First-principles data

Task: estimate the PET-OMat-S+D3(BJ) (machine-learned potential) result for trigonal GeSi6Sn5 (space group P3m1) (-1% biaxial strain in the (0001) plane).
Answer: energy difference ΔE with respect to the unstrained lattice 1.971 meV per atom and average in-plane stress (σ_xx + σ_yy)/2 (tensile > 0) -1.252 GPa

Task: estimate the DFT (PBE) result for SnGe3 (space group R3m).
Answer: electronic density of states near the Fermi level (within about 0.2 eV) 0.082 states/eV per atom